Computed values

trigonal Ac2SiCl2 in P-3m1, No. 164
functional: rev-vdW-DF2
remark: doubtful
harmonic average of the effective mass of holes over crystal directions: 0.994 m0

tetragonal Mg2GeO4 (magnesium orthogermanate) in I-42d, No. 122
functional: r2SCAN
remark: doubtful
harmonic average of the effective mass of holes over crystal directions: 3.230 m0